{"compound": "C17H15N3O4S", "space_group": "P-1", "method": "r2SCAN+rVV10", "m*_DOS (electrons) [mₑ]": 6.3, "conduction band effective density of states Nc at 300 K [cm^-3]": 4e+20, "energy separation to the next conduction band [eV]": 0.08, "effective hole mass [mₑ]": 4.4, "effective hole mass for density of states calculations [mₑ]": 7.2, "valence-band effective DOS at 300 K [cm^-3]": 4.9e+20}
{"compound": "C13H11N3O5", "space_group": "P2_1", "method": "r2SCAN+rVV10", "m*_DOS (electrons) [mₑ]": 21, "conduction band effective density of states Nc at 300 K [cm^-3]": 2.5e+21, "energy separation to the next conduction band [eV]": 0.00, "effective hole mass [mₑ]": 27, "effective hole mass for density of states calculations [mₑ]": 19, "valence-band effective DOS at 300 K [cm^-3]": 2e+21}
{"compound": "WCr3Li2O8", "space_group": "Cc", "method": "r2SCAN+U", "m*_DOS (electrons) [mₑ]": 5.8, "conduction band effective density of states Nc at 300 K [cm^-3]": 3.5e+20, "energy offset of the next same-spin conduction band [eV]": 0.00, "energy of the opposite-spin conduction band minimum above the CBM [eV]": 0.43, "effective hole mass [mₑ]": 2.4, "effective hole mass for density of states calculations [mₑ]": 1.5}
{"compound": "C16H14N4O", "space_group": "P21", "method": "r2SCAN+rVV10", "m*_DOS (electrons) [mₑ]": 4.2, "conduction band effective density of states Nc at 300 K [cm^-3]": 2.2e+20, "energy separation to the next conduction band [eV]": 0.13, "effective hole mass [mₑ]": 35, "effective hole mass for density of states calculations [mₑ]": 19, "valence-band effective DOS at 300 K [cm^-3]": 2.1e+21}
{"compound": "YFrPo2", "space_group": "P6_3/mmc", "method": "r2SCAN+rVV10", "m*_DOS (electrons) [mₑ]": 1.2, "conduction band effective density of states Nc at 300 K [cm^-3]": 3.3e+19, "energy separation to the next conduction band [eV]": 0.17, "effective hole mass [mₑ]": 0.58, "effective hole mass for density of states calculations [mₑ]": 2.3, "valence-band effective DOS at 300 K [cm^-3]": 8.8e+19}
{"compound": "Ni2HgRb3F9", "space_group": "P-3m1", "method": "r2SCAN+U", "m*_DOS (electrons) [mₑ]": 0.70, "conduction band effective density of states Nc at 300 K [cm^-3]": 1.5e+19, "energy offset of the next same-spin conduction band [eV]": 1.86, "effective hole mass [mₑ]": 4.6, "effective hole mass for density of states calculations [mₑ]": 11, "valence-band effective DOS at 300 K [cm^-3]": 9.4e+20}
{"compound": "cubic perovskite BaLiH3", "method": "r²SCAN", "m*_DOS (electrons) [mₑ]": 0.88, "conduction band effective density of states Nc at 300 K [cm^-3]": 2.1e+19, "energy separation to the next conduction band [eV]": 2.13, "effective hole mass [mₑ]": 0.42, "effective hole mass for density of states calculations [mₑ]": 0.89, "valence-band effective DOS at 300 K [cm^-3]": 2.1e+19}
{"compound": "PtNiF6", "space_group": "Fm-3m", "method": "r2SCAN+U", "m*_DOS (electrons) [mₑ]": 3.3, "conduction band effective density of states Nc at 300 K [cm^-3]": 1.5e+20, "energy offset of the next same-spin conduction band [eV]": 0.34, "effective hole mass [mₑ]": 4.8, "effective hole mass for density of states calculations [mₑ]": 19, "valence-band effective DOS at 300 K [cm^-3]": 2.1e+21}
{"compound": "Sm3RbF10", "space_group": "Fm-3m", "method": "r²SCAN", "m*_DOS (electrons) [mₑ]": 1.1, "conduction band effective density of states Nc at 300 K [cm^-3]": 3e+19, "energy separation to the next conduction band [eV]": 0.99, "effective hole mass [mₑ]": 24, "effective hole mass for density of states calculations [mₑ]": 24, "valence-band effective DOS at 300 K [cm^-3]": 3e+21}
{"compound": "Pt2CsS3", "space_group": "R-3m", "method": "r2SCAN+rVV10", "m*_DOS (electrons) [mₑ]": 1.4, "conduction band effective density of states Nc at 300 K [cm^-3]": 4e+19, "energy separation to the next conduction band [eV]": 0.63, "effective hole mass [mₑ]": 1.9, "effective hole mass for density of states calculations [mₑ]": 7.2, "valence-band effective DOS at 300 K [cm^-3]": 4.8e+20}
{"compound": "Cr2InKO8", "space_group": "R-3", "method": "r²SCAN", "m*_DOS (electrons) [mₑ]": 8.1, "conduction band effective density of states Nc at 300 K [cm^-3]": 5.7e+20, "energy separation to the next conduction band [eV]": 0.19, "effective hole mass [mₑ]": 7.4, "effective hole mass for density of states calculations [mₑ]": 16, "valence-band effective DOS at 300 K [cm^-3]": 1.6e+21}
{"compound": "C17H17FO2", "space_group": "P-1", "method": "r2SCAN+rVV10", "m*_DOS (electrons) [mₑ]": 8.8, "conduction band effective density of states Nc at 300 K [cm^-3]": 6.5e+20, "energy separation to the next conduction band [eV]": 0.09, "effective hole mass [mₑ]": 5.6, "effective hole mass for density of states calculations [mₑ]": 7.7, "valence-band effective DOS at 300 K [cm^-3]": 5.4e+20}
{"compound": "NbRbFr2Te4", "space_group": "I-42m", "method": "r2SCAN+rVV10", "m*_DOS (electrons) [mₑ]": 1.1, "conduction band effective density of states Nc at 300 K [cm^-3]": 2.9e+19, "energy separation to the next conduction band [eV]": 0.01, "effective hole mass [mₑ]": 1.2, "effective hole mass for density of states calculations [mₑ]": 2.0, "valence-band effective DOS at 300 K [cm^-3]": 7e+19}
{"compound": "MoNa6Br12", "space_group": "R-3", "method": "r2SCAN+rVV10", "m*_DOS (electrons) [mₑ]": 12, "conduction band effective density of states Nc at 300 K [cm^-3]": 1e+21, "energy separation to the next conduction band [eV]": 0.00, "effective hole mass [mₑ]": 3.4, "effective hole mass for density of states calculations [mₑ]": 3.1, "valence-band effective DOS at 300 K [cm^-3]": 1.4e+20}
{"compound": "CrAuF6", "space_group": "R-3", "method": "r2SCAN+U", "m*_DOS (electrons) [mₑ]": 18, "conduction band effective density of states Nc at 300 K [cm^-3]": 1.9e+21, "energy offset of the next same-spin conduction band [eV]": 0.00, "energy of the opposite-spin conduction band minimum above the CBM [eV]": 3.17, "effective hole mass [mₑ]": 5.0, "effective hole mass for density of states calculations [mₑ]": 12}
{"compound": "Na2MnFe2(PO4)3", "space_group": "C2/c", "method": "r2SCAN+U", "m*_DOS (electrons) [mₑ]": 14, "conduction band effective density of states Nc at 300 K [cm^-3]": 1.3e+21, "energy offset of the next same-spin conduction band [eV]": 0.01, "effective hole mass [mₑ]": 11, "effective hole mass for density of states calculations [mₑ]": 12, "valence-band effective DOS at 300 K [cm^-3]": 1e+21}
{"compound": "Mo3Y2O12", "space_group": "P-42_1m", "method": "r²SCAN", "m*_DOS (electrons) [mₑ]": 1.8, "conduction band effective density of states Nc at 300 K [cm^-3]": 6.2e+19, "energy separation to the next conduction band [eV]": 0.28, "effective hole mass [mₑ]": 41, "effective hole mass for density of states calculations [mₑ]": 27, "valence-band effective DOS at 300 K [cm^-3]": 3.5e+21}
{"compound": "ThSrP2S8", "space_group": "P4_2/mbc", "method": "r2SCAN+rVV10", "m*_DOS (electrons) [mₑ]": 3.1, "conduction band effective density of states Nc at 300 K [cm^-3]": 1.3e+20, "energy separation to the next conduction band [eV]": 0.00, "effective hole mass [mₑ]": 3.1, "effective hole mass for density of states calculations [mₑ]": 6.4, "valence-band effective DOS at 300 K [cm^-3]": 4e+20}
{"compound": "Ba4Re2O12B", "space_group": "Cm", "method": "r²SCAN", "m*_DOS (electrons) [mₑ]": 3.2, "conduction band effective density of states Nc at 300 K [cm^-3]": 1.5e+20, "energy offset of the next same-spin conduction band [eV]": 0.20, "effective hole mass [mₑ]": 22, "effective hole mass for density of states calculations [mₑ]": 11, "valence-band effective DOS at 300 K [cm^-3]": 9.4e+20}
{"compound": "C16H13NO4", "space_group": "P-1", "method": "r2SCAN+rVV10", "m*_DOS (electrons) [mₑ]": 10, "conduction band effective density of states Nc at 300 K [cm^-3]": 8e+20, "energy separation to the next conduction band [eV]": 0.00, "effective hole mass [mₑ]": 8.1, "effective hole mass for density of states calculations [mₑ]": 8.9, "valence-band effective DOS at 300 K [cm^-3]": 6.7e+20}
{"compound": "ZrSnO4", "space_group": "I41/a", "method": "r²SCAN", "m*_DOS (electrons) [mₑ]": 0.52, "conduction band effective density of states Nc at 300 K [cm^-3]": 9.3e+18, "energy separation to the next conduction band [eV]": 1.07, "effective hole mass [mₑ]": 3.2, "effective hole mass for density of states calculations [mₑ]": 6.0, "valence-band effective DOS at 300 K [cm^-3]": 3.7e+20}
{"compound": "Fr2B12H12", "space_group": "Fm-3", "method": "r²SCAN", "m*_DOS (electrons) [mₑ]": 0.54, "conduction band effective density of states Nc at 300 K [cm^-3]": 9.8e+18, "energy separation to the next conduction band [eV]": 1.51, "effective hole mass for density of states calculations [mₑ]": 45, "valence-band effective DOS at 300 K [cm^-3]": 7.6e+21, "energy separation between the two highest valence bands [eV]": 0.00}
{"compound": "Hg6TlSe4Br5", "space_group": "I4/m", "method": "r2SCAN+rVV10", "m*_DOS (electrons) [mₑ]": 0.39, "conduction band effective density of states Nc at 300 K [cm^-3]": 6e+18, "energy separation to the next conduction band [eV]": 0.33, "effective hole mass [mₑ]": 1.4, "effective hole mass for density of states calculations [mₑ]": 2.1, "valence-band effective DOS at 300 K [cm^-3]": 7.7e+19}
{"compound": "SrPbMnBr6", "space_group": "P-31c", "method": "r2SCAN+U+rVV10", "m*_DOS (electrons) [mₑ]": 1.1, "conduction band effective density of states Nc at 300 K [cm^-3]": 2.8e+19, "energy offset of the next same-spin conduction band [eV]": 0.27, "effective hole mass [mₑ]": 3.7, "effective hole mass for density of states calculations [mₑ]": 4.5, "valence-band effective DOS at 300 K [cm^-3]": 2.4e+20}